DFT-PBE gives tetragonal SrNbO2S (P4/mmm, #123) an elastic constant C33 of 193.9 GPa, an elastic constant C44 of 32.36 GPa, a Poisson's ratio (Hill average) of 0.283, a longitudinal speed of sound in a polycrystal of 6.576 km/s, a transverse speed of sound in a polycrystal of 3.615 km/s and an elastic Debye temperature of 469.4 K.
DFT-PBE gives rhombohedral PdNiSi4 (R-3m, #166) an elastic constant C33 of 168.9 GPa, an elastic constant C44 of 22.92 GPa, a Poisson's ratio (Hill average) of 0.419, a longitudinal speed of sound in a polycrystal of 5.647 km/s, a transverse speed of sound in a polycrystal of 2.113 km/s and an elastic Debye temperature of 289.5 K.
GFN1-xTB (tight binding) predicts that hexagonal ZrMoS4 (P-6m2, #187) (remark: doubtful: it relaxed to a cell whose proportions differ from the given one's by over 8%) has an elastic constant C33 of 75.91 GPa and an elastic constant C44 of 7.30 GPa.
DFT-r2SCAN gives defect chalcopyrite CdIn2Se4 (I-4) an elastic constant C33 of 43.84 GPa, an elastic constant C44 of 23.04 GPa, a Poisson's ratio (Hill average) of 0.280, a longitudinal speed of sound in a polycrystal of 3.095 km/s, a transverse speed of sound in a polycrystal of 1.712 km/s and an elastic Debye temperature of 184.0 K.
PBE+D3(BJ) gives trigonal ordered NbWS0.5Se3.5 (P3m1, #156) an elastic constant C33 of 71.39 GPa and an elastic constant C44 of 13.65 GPa.
DFT-PBE predicts that LiZnBiS4 (I-4) (at 0.5 GPa) has an elastic constant C33 of 39.74 GPa, an elastic constant C44 of 18.90 GPa, a Poisson's ratio (Hill average) of 0.281, a longitudinal speed of sound in a polycrystal of 3.088 km/s, a transverse speed of sound in a polycrystal of 1.705 km/s and an elastic Debye temperature of 194.5 K.
PBE+D3(BJ) predicts that trigonal Hf2ZrSSe5 (P3m1, #156) has an elastic constant C33 of 46.30 GPa and an elastic constant C44 of 13.85 GPa.
DFT-PBEsol predicts that AuCdSn2 (P-3m1) has an elastic constant C33 of 106.8 GPa and an elastic constant C44 of 17.77 GPa.